When a neutral C self-interstitial in trigonal Nb$_{4}$Ta$_{2}$C$_{3}$N$_{3}$ (space group P$\bar{3}$m1) (48-atom supercell, referenced to the pure elements) is calculated with HSE (remark: doubtful: it includes the strain energy of another functional's geometry), the energy of formation is 4.4 eV.